BaCd2S3 (barium cadmium sulfide) (Immm, no. 71), with the lattice vectors of BaSr2S3 by DFT-PBEsol (remark: without LO-TO splitting) -> highest Γ-point phonon frequency 221 cm^-1
ordered Hg0.375Zn0.625S0.875Se0.125 (P3m1, no. 156) by DFT-r2SCAN (remark: without LO-TO splitting) -> highest Γ-point phonon frequency 336 cm^-1
barium fluorotitanate (Cmme, no. 67), with the lattice vectors of BaZrF6 by DFT-PBEsol (remark: without LO-TO splitting) -> highest Γ-point phonon frequency 531 cm^-1
aluminium monotelluride (P-3m1, no. 164) by HSE06+D3 (remark: without LO-TO splitting) -> highest Γ-point phonon frequency 446 cm^-1
CsGaAsH (P3m1), on the lattice of CsGaPH by DFT-PBEsol (remark: without LO-TO splitting) -> highest Γ-point phonon frequency 1669 cm^-1
Sb2SSeTe (P21/m, no. 11) by MACE-MPA-0+D3(BJ) (machine-learned potential) (remark: without LO-TO splitting) -> highest Γ-point phonon frequency 234 cm^-1
ordered Mg0.6Zn0.4O (R-3m, no. 166) by PET-OMAD-S (machine-learned potential) (remark: without LO-TO splitting) -> highest Γ-point phonon frequency 651 cm^-1
Au3NbSe2Te2 (Cmm2) by DFT-PBEsol (remark: without LO-TO splitting) -> highest Γ-point phonon frequency 272 cm^-1